According to r2SCAN+U, TiV2O5 (#9) has a largest atomic moment of 1.51 μB, a magnetisation of 0.00 T and a lead of parallel spins over the best other order of -21.1 meV per magnetic atom. According to DFT (PBE), C1b MnNiSb has a largest atomic moment of 3.62 μB, a magnetisation of 0.90 T, a size of the spin polarisation at Fermi level of 100 % and a lead of parallel spins over the best other order of 180 meV per magnetic atom. Experimentally, it has an ordered moment of 3.85 μB (half-Heusler, for Mn, spin moment only, XMCD sum rules) and a saturation magnetisation of 0.842 T (C1_b half-Heusler).